{"compound": "ReK₂Br₂Cl₄", "space_group": "C2/m, #12", "method": "r2SCAN+rVV10", "calculated bandgap [eV]": 1.77}
{"compound": "Ni₆MnW", "space_group": "P4/mmm, #123", "method": "r²SCAN", "calculated bandgap [eV]": 0.00}
{"compound": "NpCdErO₆", "space_group": "P4₂nm, #102", "method": "HSE06", "remark": "4f levels left out", "calculated bandgap [eV]": 2.93}
{"compound": "C₁₄H₂₀BN", "space_group": "P2₁/m, #11", "method": "HSE06", "calculated bandgap [eV]": 3.62}
{"compound": "Ba3Si2As4", "space_group": "C2/c", "method": "HSE06", "calculated bandgap [eV]": 0.68}
{"compound": "argyrodite GaAg₉Se₆", "space_group": "P2₁3, #198", "method": "r²SCAN", "calculated bandgap [eV]": 0.23}
{"compound": "C13H9F2NO", "space_group": "P-1", "method": "HSE06", "calculated bandgap [eV]": 4.09}
{"compound": "Ga₃Co₂La₃", "space_group": "C2/m, #12", "method": "r²SCAN", "calculated bandgap [eV]": 0.00}
{"compound": "Ag₂Cd₃P₄O₁₄", "space_group": "P1̄, #2", "method": "HSE06", "calculated bandgap [eV]": 3.70}
{"compound": "Bi₄Au₃", "space_group": "C2/m, #12", "method": "r2SCAN+rVV10", "calculated bandgap [eV]": 0.00}
{"compound": "Li3NpV2S6", "space_group": "C2/m", "method": "r²SCAN", "calculated bandgap [eV]": 0.50}
{"compound": "Al₂Cu₃Se₆", "space_group": "I4̄2d, #122", "method": "HSE06", "calculated bandgap [eV]": 0.00}
{"compound": "BaSe₂", "space_group": "C2/m, #12", "method": "HSE06", "calculated bandgap [eV]": 1.46}
{"compound": "Na4La3YTe8", "space_group": "R-3m", "method": "r2SCAN+rVV10", "calculated bandgap [eV]": 1.70}
{"compound": "Au₂Pd₂Ca₃", "space_group": "C2/m, #12", "method": "r²SCAN", "calculated bandgap [eV]": 0.00}
{"compound": "PaRhBa₂O₆", "space_group": "Fm3̄m, #225", "method": "HSE06", "calculated bandgap [eV]": 3.80}
{"compound": "RbSi₂O₅H", "space_group": "Pna2₁, #33", "method": "HSE06", "calculated bandgap [eV]": 6.72}
{"compound": "Sr₃BO₃As", "space_group": "P6₃/mmc, #194", "method": "HSE06", "calculated bandgap [eV]": 2.78}
{"compound": "GdVO4", "space_group": "I41/a", "method": "HSE06", "calculated bandgap [eV]": 4.46}
{"compound": "CaAsF₅", "space_group": "P2₁/c, #14", "method": "HSE06", "calculated bandgap [eV]": 6.68}
{"compound": "TiRhMnSe₄", "space_group": "Cm, #8", "method": "HSE06", "calculated bandgap [eV]": 0.00}
{"compound": "Cu₃Te₂O₆Cl₂", "space_group": "C2/m, #12", "method": "HSE06", "calculated bandgap [eV]": 3.19}
{"compound": "Sr₃Ge₂As₄", "space_group": "C2/c, #15", "method": "HSE06", "calculated bandgap [eV]": 1.21}
{"compound": "C₇H₁₁NO₄S", "space_group": "P1̄, #2", "method": "HSE06", "calculated bandgap [eV]": 5.21}
{"compound": "Cs₂PtI₆O₁₈", "space_group": "R3̄, #148", "method": "HSE06", "calculated bandgap [eV]": 4.04}
{"compound": "In₂ScLiCl₆", "space_group": "Fm3̄m, #225", "method": "HSE06", "calculated bandgap [eV]": 4.19}
{"compound": "Mg₃BaSi₂", "space_group": "C2/m, #12", "method": "HSE06", "calculated bandgap [eV]": 0.00}
{"compound": "Ag₂SO₄F", "space_group": "C2, #5", "method": "r2SCAN+rVV10", "calculated bandgap [eV]": 0.00}
{"compound": "MnCo2InN", "space_group": "P4/mmm", "method": "r²SCAN", "calculated bandgap [eV]": 0.00}
{"compound": "Mn6RuRh", "space_group": "P4/mmm", "method": "r²SCAN", "calculated bandgap [eV]": 0.00}
{"compound": "La₉KSi₆O₂₆", "space_group": "P3, #143", "method": "r²SCAN", "calculated bandgap [eV]": 4.91}
{"compound": "NaTe₃", "space_group": "P3̄c1, #165", "method": "HSE06", "calculated bandgap [eV]": 0.95}